First-principles data

| formula | case | theory | remark | result |
|---|---|---|---|---|
| SiCl2CH3* dissociation to SiClCH3* + Cl* at the (0001) surface of ruthenium | - | rev-vdW-DF2 | this method missed its lab check | barrier height from the adsorbed reactant to the transition state 0.11 eV |
| bond scission of adsorbed C2H5 that gives CH3* and CH2* on Si-terminated C54-type TiSi2(111) | - | r²SCAN+rVV10//rev-vdW-DF2 | the same calculation in rev-vdW-DF2 missed its lab check | barrier height from the adsorbed reactant to the transition state 2.03 eV |
| MoOCl2* dissociation to MoOCl* + Cl* at the (111) surface of molybdenum | - | rev-vdW-DF2 | this method missed its lab check | barrier height from the adsorbed reactant to the transition state 0.28 eV |
| surface step NiO(acac)* → NiO* + acac* on the Ni(111) surface | acac: acetylacetonate | optB88-vdW//rev-vdW-DF2 | the same calculation in rev-vdW-DF2 missed its lab check; the saddle has no imaginary mode on a rigid slab; DFT didn't follow the whole path | barrier height from the adsorbed reactant to the transition state 0.86 eV |
| Al(CH3)2Cl2(ads) → Al(CH3)Cl2(ads) + CH3(ads) on Al3Ta(110) with Al termination | - | rev-vdW-DF2 | this method missed its lab check; a lower path, on which other bonds change too, may exist | barrier height from the adsorbed reactant to the transition state 1.09 eV |
| the reaction Al(CH3)Cl* → Al(CH3)* + Cl* on Al/Ir-terminated IrAl(110) | - | RPBE//rev-vdW-DF2 | - | barrier height from the adsorbed reactant to the transition state 0.26 eV |
| MoOBr_ads → MoBr_ads + O_ads on silicon-terminated tetragonal MoSi2(112) | - | r²SCAN+rVV10//rev-vdW-DF2 | the same calculation in rev-vdW-DF2 missed its lab check | barrier height from the adsorbed reactant to the transition state 1.17 eV |
| bond cleavage in Ta(NH2)Br2* yielding Ta(NH)Br2* + H* on ε-TaN(10-11) terminated by N atoms | - | rev-vdW-DF2 | this method missed its lab check | barrier height from the adsorbed reactant to the transition state 0.83 eV |
| the reaction CH3I* → CH3* + I* on Ir(111) | - | optB88-vdW//rev-vdW-DF2 | the same calculation in rev-vdW-DF2 missed its lab check | barrier height from the adsorbed reactant to the transition state 0.59 eV; apparent activation energy relative to the gas-phase reactant -0.47 eV |
| Ti(CH3)Cl(ads) → TiCl(ads) + CH3(ads) on Al3Ti(110) with Al termination | - | RPBE//rev-vdW-DF2 | - | barrier height from the adsorbed reactant to the transition state 0.62 eV |
| the reaction BBB* → B2* + B* on Al/Co-terminated CoAl(110) | - | optB88-vdW//rev-vdW-DF2 | the same calculation in rev-vdW-DF2 missed its lab check; the saddle has no imaginary mode on a rigid slab | barrier height from the adsorbed reactant to the transition state 1.18 eV |
| reaction Al(CH3CH(CH2)CH3)3* → Al(CH3CH(CH2)CH3)2* + CH3CH(CH2)CH3* on Al/Ni-terminated NiAl(110) precovered with 1.8 (Cp) per nm² | slab cell with a surface area of 1.64 nm² | RPBE//rev-vdW-DF2 | an adsorbed state may be short-lived; the saddle has no imaginary mode on a rigid slab; getting through the layer probably has a higher barrier; the reactant is unbound in this method, so this means little | barrier height from the adsorbed reactant to the transition state 0.55 eV |